Simulation summary

Q: What does r2SCAN meta-GGA give for orthorhombic BaSrPd2Tl4 (space group Amm2)?
A: The width of the hyperbolic region is 0.00 eV and the average interband ε₂ between 800 and 2500 nm is 34.

Task: estimate the r2SCAN+rVV10 result for La6Sb3Se2S (space group C2/m).
Answer: width of the hyperbolic region 0.00 eV and average interband ε₂ between 800 and 2500 nm 4.4

Task: estimate the r2SCAN meta-GGA result for rhombohedral Ca2Y2Zn3 (space group R-3m).
Answer: width of the hyperbolic region 0.00 eV and average interband ε₂ between 800 and 2500 nm 35

Task: estimate the r2SCAN meta-GGA result for monoclinic Y2NiIr (space group P2_1/m).
Answer: width of the hyperbolic region 0.00 eV and average interband ε₂ between 800 and 2500 nm 30

Q: What does r2SCAN meta-GGA give for orthorhombic V4W3Ru (space group Pmmm)?
A: The width of the hyperbolic region is 0.00 eV and the average interband ε₂ between 800 and 2500 nm is 44.

Q: What does r2SCAN meta-GGA give for Zr4Au3In (space group P4/mmm)?
A: The width of the hyperbolic region is 0.00 eV and the average interband ε₂ between 800 and 2500 nm is 34.

Q: What does r2SCAN meta-GGA give for monoclinic LaY2Ni2 (space group C2/c)?
A: The width of the hyperbolic region is 0.00 eV and the average interband ε₂ between 800 and 2500 nm is 37.

Q: What does r2SCAN meta-GGA give for tetragonal Sc2NiRh (space group P4/mmm)?
A: The width of the hyperbolic region is 0.00 eV and the average interband ε₂ between 800 and 2500 nm is 24.

Q: What does r2SCAN meta-GGA give for orthorhombic La6AgAu5 (space group Immm)?
A: The width of the hyperbolic region is 0.00 eV and the average interband ε₂ between 800 and 2500 nm is 24.

Task: estimate the r2SCAN meta-GGA result for SrCaZn4 (space group Imm2).
Answer: width of the hyperbolic region 0.00 eV and average interband ε₂ between 800 and 2500 nm 39

Task: estimate the r2SCAN meta-GGA result for monoclinic Ca8Ir2Ga (space group C2/m).
Answer: width of the hyperbolic region 0.00 eV and average interband ε₂ between 800 and 2500 nm 26

Task: estimate the r2SCAN meta-GGA result for orthorhombic SrPdZn2Si (space group Imm2).
Answer: width of the hyperbolic region 0.00 eV and average interband ε₂ between 800 and 2500 nm 23

Q: What does r2SCAN meta-GGA give for tetragonal Zr8Rh3Cu (space group P4/mmm)?
A: The width of the hyperbolic region is 0.00 eV and the average interband ε₂ between 800 and 2500 nm is 46.

Task: estimate the r2SCAN meta-GGA result for Mg2Pt5Ga (space group Pbam).
Answer: width of the hyperbolic region 0.00 eV and average interband ε₂ between 800 and 2500 nm 40

Task: estimate the r2SCAN meta-GGA result for orthorhombic SrRhZn4 (space group Pmma).
Answer: width of the hyperbolic region 0.00 eV and average interband ε₂ between 800 and 2500 nm 49

Task: estimate the r2SCAN meta-GGA result for YRuCu (space group Cmcm).
Answer: width of the hyperbolic region 0.00 eV and average interband ε₂ between 800 and 2500 nm 36

Q: What does r2SCAN meta-GGA give for monoclinic Ba2Ca3Rh2 (space group C2/m)?
A: The width of the hyperbolic region is 0.00 eV and the average interband ε₂ between 800 and 2500 nm is 23.

Task: estimate the r2SCAN meta-GGA result for SrRuN3 (space group P2/m).
Answer: width of the hyperbolic region 0.82 eV and average interband ε₂ between 800 and 2500 nm 26

Task: estimate the r2SCAN meta-GGA result for tetragonal Y2Ir4Ga3Sn (space group P-4m2).
Answer: width of the hyperbolic region 0.00 eV and average interband ε₂ between 800 and 2500 nm 33

Task: estimate the r2SCAN+rVV10 result for Y4RuTe3 (space group Cmmm).
Answer: width of the hyperbolic region 0.03 eV and average interband ε₂ between 800 and 2500 nm 5.7

Q: What does r2SCAN meta-GGA give for orthorhombic NbV2Ir (space group Ama2)?
A: The width of the hyperbolic region is 0.00 eV and the average interband ε₂ between 800 and 2500 nm is 63.

Q: What does r2SCAN meta-GGA give for orthorhombic ScRh5 (space group Cmmm)?
A: The width of the hyperbolic region is 0.00 eV and the average interband ε₂ between 800 and 2500 nm is 72.

Task: estimate the r2SCAN meta-GGA result for SrAuZn2Al (space group Imm2).
Answer: width of the hyperbolic region 0.00 eV and average interband ε₂ between 800 and 2500 nm 30

Task: estimate the r2SCAN meta-GGA result for rhombohedral SrMgAgZn (space group R3m).
Answer: width of the hyperbolic region 0.00 eV and average interband ε₂ between 800 and 2500 nm 20

Task: estimate the r2SCAN meta-GGA result for tetragonal Sr2CuAu3Zn4 (space group P-4m2).
Answer: width of the hyperbolic region 0.00 eV and average interband ε₂ between 800 and 2500 nm 36

Q: What does r2SCAN meta-GGA give for hexagonal Y3SnN2 (space group P6_3/mmc)?
A: The width of the hyperbolic region is 0.00 eV and the average interband ε₂ between 800 and 2500 nm is 24.

Task: estimate the r2SCAN meta-GGA result for tetragonal Mn2CrGa (space group P4/mmm).
Answer: width of the hyperbolic region 0.00 eV and average interband ε₂ between 800 and 2500 nm 31

Q: What does r2SCAN meta-GGA give for orthorhombic PrPtGa (space group Pnma)?
A: The width of the hyperbolic region is 0.00 eV and the average interband ε₂ between 800 and 2500 nm is 49.

Q: What does r2SCAN meta-GGA give for hexagonal LaZnTl (space group P6_3/mmc)?
A: The width of the hyperbolic region is 0.00 eV and the average interband ε₂ between 800 and 2500 nm is 37.

Task: estimate the r2SCAN meta-GGA result for tetragonal ZrNi4Ge2 (space group P4_2/mnm).
Answer: width of the hyperbolic region 0.00 eV and average interband ε₂ between 800 and 2500 nm 48

Task: estimate the r2SCAN meta-GGA result for orthorhombic LaIrCuIn5 (space group Imm2).
Answer: width of the hyperbolic region 0.00 eV and average interband ε₂ between 800 and 2500 nm 40

Q: What does r2SCAN+rVV10 give for SrLa4Y3Te8 (space group R-3m)?
A: The width of the hyperbolic region is 0.00 eV and the average interband ε₂ between 800 and 2500 nm is 3.4.